DFT results

- SnO2 (tin dioxide), (100) film, ≈12 Å thick, O → S substitution at the outermost O sites: r2SCAN ionization potential 6.35 eV
- ordered Sn0.875Si0.125 [#121]: PBEsol (remark: doubtful: it includes the strain energy of another functional's geometry) E_f 0.06 eV per atom
- GeSnSiN4 [#24]: PBE (remark: doubtful) direction-averaged hole mass m_h (harmonic mean) 1.792 m0
- Nb5CN4 [I4/m]: r2SCAN near-Fermi-level density of states (DOS, window half-width ≈ 0.2 eV) 0.364 states/eV per atom